Calculated properties

Calculations on the nickel zinc nitride Ni6Zn2N (P4/mmm) with SevenNet-0 (machine-learned potential) yield a shear modulus (Hill average) of 56.36 GPa, a Young's modulus (Hill average) of 153.9 GPa, an elastic constant C11 of 262.9 GPa, an elastic constant C12 of 155.1 GPa, an elastic constant C13 of 159.3 GPa and an elastic constant C33 of 241.7 GPa. With mBEEF, we obtain for InAl5P3Sb3 (P3m1) a volume of 25.4 Å³ per atom. With PBEsol, we obtain for NiSeTe (P213) a longitudinal speed of sound in a polycrystal of 4.527 km/s, a transverse speed of sound in a polycrystal of 2.395 km/s and an elastic Debye temperature of 300.5 K. With PBEsol, we obtain for Sc2SbSe (R-3m) a bulk modulus of 79 GPa. With MACE-MPA-0 (machine-learned potential), we obtain for Li2CsAsI6 (R-3) an energy of formation of -1.02 eV per atom. Calculations on Li4Sr4As3P (Pm) with PBEsol+D3(BJ) yield a calculated band gap of 1.08 eV. Calculations on Hf4Cr3C2N5 (R3m) with rMS-RPBEl (remark: doubtful: it includes the strain energy of another functional's geometry) yield an energy of formation of -0.91 eV per atom. Calculations on the hafnium tantalum nitride Hf3Ta2N5 (C2/m) (+2.4% (001) biaxial strain) with PET-MAD-S 1.6 (machine-learned potential) yield an energy relative to the unstrained cell of 17.27 meV/atom and a mean in-plane stress, positive in tension of 10.15 GPa. With PET-MAD-S 1.6 (machine-learned potential), we obtain for Sc2PdZn intermetallic (Fm-3m) a longitudinal speed of sound in a polycrystal of 4.849 km/s, a transverse speed of sound in a polycrystal of 2.546 km/s and an elastic Debye temperature of 323.1 K. With HSE06, we obtain for the strontium iridium oxide Sr2IrO4 (P2/m) an energy of formation of -1.87 eV per atom. Calculations on SrScAg2Ga2 intermetallic (P-3m1) with PBEsol yield an elastic constant C33 of 89.43 GPa, an elastic constant C44 of 23.39 GPa, a Poisson's ratio (Hill average) of 0.262, a longitudinal speed of sound in a polycrystal of 4.207 km/s, a transverse speed of sound in a polycrystal of 2.389 km/s and an elastic Debye temperature of 284.4 K. With r2SCAN-L, we obtain for SnGeP2 (I-42d) a volume of 22.9 Å³ per atom. Calculations on Y2TiHf3Ir6 (Immm) with rVV10+SOC yield a density of states within about 0.4 eV of the Fermi level of 0.751 states/eV per atom. With LDA, we obtain for AgPO3 (R-3) (keeping the AgVO3 lattice) a mean electron mass of 0.24 electron masses. Calculations on In2Ga5N7 (R3m) with GFN1-xTB (tight binding) yield a shear modulus (Hill average) of 44.41 GPa, a Young's modulus (Hill average) of 114.8 GPa, an elastic constant C11 of 154.8 GPa, an elastic constant C12 of 60.12 GPa, an elastic constant C13 of 55.57 GPa and an elastic constant C33 of 178.3 GPa. With LDA, we obtain for Pb3SSe2 (P-3m1) (+1.5% (0001) biaxial strain) (remark: without LO-TO splitting) a top optical phonon of 199 cm⁻¹.